## amorphous In2O3 (a-In2O3), O atom (of a hydroxyl; neighbours In at 2.20 Å (which has 6 O), In at 2.26 Å (3 O), In at 2.44 Å (6 O); H at 0.973 Å; 0.97 Å from the defect) at interstitial H (charge -1; as a hydroxyl; nearest metals In at 2.6 Å, In at 2.7 Å, In at 2.8 Å, In at 3.5 Å and In at 3.6 Å)
r²SCAN results
remark: not checked against measurements; a learned potential made the glass; the structure isn't a minimum in HSE06; it may ionize in a larger cell; metals trap two of the electrons, and in HSE06 such forms are almost never as stable as charge +1; includes a lasting rearrangement of the glass; without the cell's charged background, about 0.2 eV higher per unit of positive charge; with the core hole its sign may differ
initial-state O 1s core-level binding energy shift relative to the O average in the defect-free film: 1.30 eV
O 1s binding energy shift in the initial-state approximation, relative to the same atom without the defect: 2.00 eV

## Ta2C [P-3m1], Au on Ta's site
PBEsol on r2SCAN geometries results
remark: not checked against measurements
dissolution energy of Au with elemental bulk Au and Ta as reference states: 3.43 eV

## Nb2N [P-31m], Na migration by the vacancy mechanism, on Nb's site, paired with a vacancy of Nb
PBEsol on r2SCAN geometries results
remark: not checked against measurements
vacancy–solute binding energy, positive for attraction: 0.41 eV

## fluorine-passivated Si(100)-2×1 surface with a single F on every dimer atom, Hf atom (bonded to 3 N and 5 C, and to F of the surface) of intact adsorbed HfCp(NMe2)3, surface coverage 0.85 nm⁻²
PBEsol ΔSCF on r2SCAN+rVV10 geometries results
remark: its lab check passed, but had no case like this; partly dissociated, with a bond stretched by over 18%; its calibration, in a metal, may not carry over; at best metastable, as a reacted form is lower; less sure for a transition metal in a compound
binding energy Eb of the hafnium 4f7/2 level with respect to the vacuum level of the surface without adsorbates (calibrated to one measured line): 21.60 eV

## amorphous In-Zn-O with In:Zn = 1:2, O atom (bonded to 3 In and 1 Zn at 1.98 to 2.18 Å), melt-quench model no. 3, without defects
r2SCAN with semicore states results
remark: such values missed their lab check; a learned potential made the glass
NQCC C_Q for ¹⁷O: -1.84 MHz

## post-reaction complex of the ligand exchange GeH4 + AlI3 → GeH3I + AlHI2 in the gas phase, spin singlet
ωB97M-V//ωB97X-D3(BJ) results
remark: not checked against measurements
ΔH(298 K) relative to separated reactants: 21.1 kJ/mol

## shorted metal-ferroelectric-metal structure of Pca2_1 Hf0.5Zr0.5O2(001) with W(110) as top and bottom electrodes, 8 cation planes thick, ordered alloy, bcc W strained to fit the film, abrupt single-domain model, polarization counted from cubic fluorite, with 1 O removed for each outermost cation at its top interface, polarized away from the top interface
PBEsol on r2SCAN+rVV10 geometries results
remark: not checked against measurements
normal component of the electric field within the film (negative if directed against the polarisation): 3.3 MV/cm

## amorphous In-Ga-Zn-O (In:Ga:Zn = 3:1:1), In atom (bonded to 5 O; 3.63 Å from the defect) at interstitial H (charge +1; as a hydroxyl; nearest metals Ga at 2.4 Å, In at 2.6 Å, Ga at 2.6 Å, In at 2.9 Å and In at 2.9 Å)
r²SCAN results
remark: such values missed their lab check, which had only other elements; a learned potential made the glass
¹¹⁵In quadrupolar coupling constant C_Q: 147 MHz
η (EFG): 0.66

## amorphous In-Ga oxide (In:Ga = 1:5), O atom (bonded to 3 Ga; 2.81 Å from the defect) at an O vacancy holding one H (charge +1; as H on metal; the missing O was bonded to 3 Ga; nearest metals Ga at 1.5 Å, Ga at 1.9 Å, Ga at 3.4 Å, Ga at 3.6 Å and Ga at 3.6 Å)
LAK on r2SCAN geometries results
remark: such values missed their lab check; a learned potential made the glass; includes a lasting rearrangement of the glass
NQCC C_Q for ¹⁷O: 5.73 MHz

## clean α-Al2O3(0001), surface Al atom (bonded to 3 O, and to N of the adsorbate; 0.3 Å above the adsorbate-free surface's top heavy atom) beside intact adsorbed HNEt2, surface coverage 0.73 nm⁻²
r2SCAN ΔSCF on r2SCAN+rVV10 geometries results
remark: its calibration, in a metal, may not carry over
binding energy Eb of the aluminum 2p3/2 level with respect to the vacuum level of the surface without adsorbates (calibrated to one measured line): 78.18 eV

## clean Ge(001)-2×1, reaction GeH3SiH3(g) → GeH3* + SiH3* (dissociative adsorption; the two halves go to facing atoms of two dimer rows) at whichever two nearby dimer atoms give the lowest path (bare Ge and bare Ge), 2.56 nm² cell
rev-vdW-DF2//r2SCAN+rVV10 results
remark: not checked against measurements
pre-reaction adsorption energy, negative when bound: -0.51 eV
reaction energy relative to the separated reactants: -1.24 eV
energy of the product at the best site found, relative to the separated reactants: -1.61 eV

## WO3 [P2_1/c, monoclinic], Ce dopant on a W site
HSE06 results
shortest Ce–O bond length, q = +2: 2.05 Å
off-centre displacement of the Ce atom at charge +2: 0.07 Å
shortest Ce–O bond length, q = 0: 2.04 Å
off-centre displacement of the Ce atom at charge 0: 0.14 Å
shortest Ce–O bond length, q = -2: 2.04 Å
off-centre displacement of the Ce atom at charge -2: 0.11 Å

## bare Pt(111) facet, reaction F* + SiMe3* → SiMe3F (ligand's removal by a reducing agent's fragment; following SiMe3F → SiMe3* + F*; the grafted Si is bonded to one Pt of the surface), lateral cell area of 1.07 nm²
r2SCAN+rVV10 results
remark: not checked against measurements; its electronic state is in doubt
reaction energy ΔEr to the isolated products: -0.25 eV
surface reaction energy excluding product desorption: -0.84 eV
E_des (product): 0.60 eV

## α-cristobalite SiO2(101) with 4.9 single silanols per nm², reaction La-O-H* + ZnEt2 → La-O-ZnEt* + C2H6 (next cycle's ligand exchange; following O-H* + LaCp3 → O-La(C5H5)2* + CpH and then O-La(C5H5)2* + H2O → O-La(C5H5)(OH)* + CpH and then O-La(C5H5)(OH)* + H2O → O-La(OH)2* + CpH; the grafted La is bonded to two O and two OH of the surface), 1.63 nm² cell
HSE06-D3(BJ)//r2SCAN+rVV10 results
remark: not checked against measurements; includes a rearrangement of the surface; other bonds change too; the starting surface has a lower form
reactant Ead (negative for exothermic adsorption): -1.24 eV

## a 5-atom Bi cluster on bare TaC(100), lowest form found, unreacted with the surface
RPBE results
remark: the same calculation in r2SCAN+rVV10 missed its lab check
per-atom dissociation energy of the supported cluster into isolated adatoms: -0.07 eV
E_detach (one atom to an isolated adatom): 0.07 eV
binding energy per atom relative to free atoms (positive = bound): 2.20 eV
splitting energy into 3-atom + 2-atom adsorbed clusters: 0.20 eV

## single antimony adatom on the bare NiSi(010) surface indexed in the Pnma setting with b as the smallest lattice parameter
transition-state theory on r2SCAN+rVV10 results
remark: this method missed its lab check on barriers; probably depends on the cell's size; the thin slab distorts; the surface is metastable, as it has a lower form
single-path hopping rate in the second most favorable direction at 25 °C: 0.22 s⁻¹
single-path hopping rate in the second most favorable direction at 100 °C: 95 s⁻¹
single-path hopping rate in the second most favorable direction at 250 °C: 94000 s⁻¹
single-path hopping rate in the second most favorable direction at 400 °C: 4.3e+06 s⁻¹